Simulation summary

Crystal; System; Method; Remark; Result
non-crystalline Ga-Zn oxide of metal composition Ga:Zn = 2:1; O atom (bonded to 2 Ga and 1 Zn at 1.82 to 1.88 Å), non-defective cell, melt-quench realization 8; DFT-r2SCAN; "such values missed their lab check; a learned potential made the glass"; "NQCC C_Q for ¹⁷O 5.71 MHz; quadrupolar asymmetry parameter ηQ 0.20"
amorphous InGaZnO4 (cooled at 3 K/ps); "O atom (bonded to 4 Zn; 3.46 Å from the defect) at an O vacancy holding one H (charge -1; as H on metal; the missing O was bonded to 2 In and 1 Zn; nearest metals In at 1.8 Å, In at 1.9 Å, Zn at 2.2 Å, Ga at 3.3 Å and Zn at 3.5 Å)"; HSE06 on r²SCAN geometries; "such values missed their lab check; a learned potential made the glass; it may ionize in a larger cell; metals trap two of the electrons, and in HSE06 such forms are almost never as stable as charge +1"; NQCC C_Q for ¹⁷O -1.42 MHz